First-principles data

MgCd2In2SiO8 (space group Cm, No. 8); DFT-PBE; average distance between Cd and its 4 nearest neighbours: 2.233 Å; average distance between Mg and its 4 nearest neighbours: 2.009 Å
MgCd2O3 (space group Cm); DFT-PBE; average distance between Cd and its 4 nearest neighbours: 2.227 Å
ZnCdSeTe (space group Cm, No. 8); DFT-PBEsol; average distance between Cd and its 4 nearest neighbours: 2.726 Å; average distance between Zn and its 4 nearest neighbours: 2.543 Å
ordered Cd0.25Zn0.75O (space group Pm, No. 6); DFT-r2SCAN; average distance between Cd and its 4 nearest neighbours: 2.178 Å
Ba3CdInSb4 (space group Cm, No. 8); DFT-PBE; average distance between Cd and its 4 nearest neighbours: 3.001 Å; average distance between In and its 4 nearest neighbours: 2.984 Å
MgZnCd2O4 (space group Amm2, No. 38); DFT-PBEsol; average distance between Cd and its 4 nearest neighbours: 2.190 Å
Cd5SSe2Te2 (space group Cm, No. 8); DFT-PBE; average distance between Cd and its 4 nearest neighbours: 2.736 Å
ordered Mg0.2Cd0.8O (space group Cm, No. 8); DFT-PBEsol; average distance between Cd and its 4 nearest neighbours: 2.195 Å
Zn3Cd2S3Se2 (space group Cm, No. 8); DFT-PBE; average distance between Cd and its 4 nearest neighbours: 2.583 Å; average distance between Zn and its 4 nearest neighbours: 2.430 Å
Mg5CdSeTe5 (space group Cm, No. 8); DFT-PBEsol; average distance between Cd and its 4 nearest neighbours: 2.771 Å; average distance between Mg and its 4 nearest neighbours: 2.758 Å
Zn3Cd5S4Se2Te2 (space group Cm, No. 8); DFT-r2SCAN; average distance between Cd and its 4 nearest neighbours: 2.640 Å; average distance between Zn and its 4 nearest neighbours: 2.475 Å
Pb2Cd3HgSe2Te4 (space group Cm, No. 8); DFT-r2SCAN; average distance between Cd and its 4 nearest neighbours: 2.810 Å; average distance between Hg and its 4 nearest neighbours: 2.859 Å
Mg7CdS4Te2Se2 (space group Pm, No. 6); DFT-PBEsol; average distance between Cd and its 4 nearest neighbours: 2.593 Å; average distance between Mg and its 4 nearest neighbours: 2.574 Å